| Formula | Space group | Case | Theory | Remark | Result |
|---|---|---|---|---|---|
| β-N$_4$Si$_3$ | - | nearest-neighbor H$_{\mathrm{i}}$–O$_{\mathrm{i}}$ pair, charge 0, spin 1/2, about C1 symmetry, nucleus: N with 3 Si at 1.75 to 1.77 Å, 2.16 Å from the atom with the most spin | r²SCAN on HSE06 geometries | this charge is never the stable one; in a test radical the isotropic part was over 25% off the all-electron value | isotropic ¹⁴N hyperfine coupling a 26.3 MHz; axial ¹⁴N hyperfine coupling b (A∥ = a + 2b) 18.2 MHz |
| wurtzite GaN | P63mc | Na on Ga's site, charge -1, spin 1/2, about Cs symmetry, nucleus: N with 4 Ga at 1.94 to 1.96 Å, 2.93 Å from the atom with the most spin, mean of 2 alike | HSE | - | isotropic ¹⁴N hyperfine coupling a 4.49 MHz; axial ¹⁴N hyperfine coupling b (A∥ = a + 2b) 2.67 MHz; quadrupole coupling eQVzz/h of ¹⁴N 0.14 MHz; field-gradient asymmetry η 0.60; net spin on the atom (in its Voronoi cell) 0.047 electrons; net s spin on the atom (in its PAW sphere) 0.002 electrons |